* 3C-SiC (F-43m), interstitial Cu, charge +1, no free-carrier scattering: HSE06 (partly with r²SCAN force constants) + T-matrix and Boltzmann transport (remark: the same calculation in r2SCAN missed its lab check on dopants that give free carriers; the defect's scattering is probably a little low; may not be converged in the phonon mesh) defect density required to reduce the lattice thermal conductivity by 10% at 300 K 2.3e+18 cm^-3, defect density required to reduce the lattice thermal conductivity by 50% at 300 K 6.1e+19 cm^-3